crystal & symmetry & case & theory & remark & result \\
\hline
wurtzite AlN doped with O (6.25% of anion sites), charge-compensated by cation vacancies (2.08% of cation sites) & - & (0001) film at 0% biaxial strain, Al47N45O3 cell, uniform polarization reversal through the layered hexagonal structure & HSE06 on r2SCAN+rVV10 geometries & not checked against measurements & switching barrier 402.0 meV per formula unit \\
alpha-quartz silica & P3221, trigonal & N_O–Li_i complex, charge +1, spin 1/2, about C1 symmetry, nucleus: O with 2 Si at 1.59 to 1.62 Å, 2.75 Å from the atom with the most spin & r2SCAN on HSE06 geometries & - & quadrupole coupling eQVzz/h of ¹⁷O -4.92 MHz; net spin on the atom (in its Voronoi cell) 0.031 electrons \\
reaction 2 NiCp2(g) + 13/4 [AlH(CH3)2]2(g) → Ni2Al3(s) + 7/2 Al(CH3)3(g) + 4 CpH(g) + 5/2 CH4(g) & - & - & RPBE//rev-vdW-DF2 & this method missed its lab check, putting depositions too far uphill & electronic reaction energy -4.90 eV; reaction free energy with each gas at 1 bar (200 °C) -7.72 eV; reaction free energy with each gas at 1 bar (300 °C) -8.35 eV; reaction free energy with each gas at 1 bar (400 °C) -8.96 eV \\
O vacancy near the interface of SiO2 on polar 4H-SiC surfaces & - & a-SiO2, 2.6 Å from interface 1 with the Si-terminated (0001) face of 4H-SiC & TASK & one site in one model; the same calculation in HSE06 missed its lab check & transition level above valence band of 4H-SiC (+2/0) 0.22 eV \\